beryllium telluride (space group F-43m); PBE0@PBE; computed maximum bandgap in the neighbourhood of the Fermi energy 3.311 eV; computed E_LUMO − E_HOMO 3.311 eV [experiment: band gap 2.8 eV]
ordered Ga0.8Al0.2P (space group R3m), Sn-on-Ga substitution (SnGa) (site 4 of 4), Sn doping level: 8.33%; DFT-PBEsol; length of lattice vector a 3.882 Å; unit-cell edge length c 47.28 Å; average distance from the dopant site to its 4 nearest neighbors 2.528 Å; change in cell volume per atom 1.924 %
CrTi2N3 (space group P-3m1), (10-10) surface, 7.7 Å slab; DFT (LDA); magnetic moment 0.17 μ_B/atom
Ir2NiSi6 (space group I4/mmm), (100) surface, 7.9 Å film; DFT-PBEsol; vacuum work function 4.94 eV
In3YN4 (space group Pm-3m), C-on-N substitution (CN) (next to 6 In), C doping level: 12.5%; DFT-PBE; average DOS within approximately ±0.4 eV of the Fermi level 0.280 states/eV per atom
SrCsBrCl2 (space group P4mm); DFT-PBEsol; computed energy band gap 4.68 eV
In2BiF (space group P4/nmm), Se substituting for Bi, 25% Se; PBE+D3 (remark: doubtful); average DOS within approximately ±0.4 eV of the Fermi level 0.270 states/eV per atom
CdAl2S4 (space group I41/amd), In substituting for Cd, 1 in 4; MACE-MPA-0 (machine-learned potential); substitutional energy 0.43 eV
PtSn3Se8 (space group P-3m1), neutral missing Se atom (VSe) (site 4 of 4), 36-atom simulation cell, with respect to the elemental phases; DFT-PBE (remark: doubtful: it includes the strain energy of another functional's geometry); formation energy E_f 0.90 eV
TiNiCu (space group I4mm), Pd substituting for Ni, 1 in 9; DFT-PBE; average DOS within approximately ±0.4 eV of the Fermi level 0.478 states/eV per atom
orthorhombic iron ditelluride, (010) surface, 9.1 Å slab; DFT (LDA) (remark: doubtful); average DOS within approximately ±0.2 eV of the Fermi level 0.915 states/eV per atom
ordered In0.5Ga0.5Te (space group I222); DFT-PBE; mass density 5.850 g/cm3; average nearest-neighbor distance ⟨d_NN⟩ 2.911 Å; length of lattice vector a 7.006 Å; lattice parameter b 8.395 Å; unit-cell edge length c 8.490 Å; average bond length from In to its 4 closest atoms 3.183 Å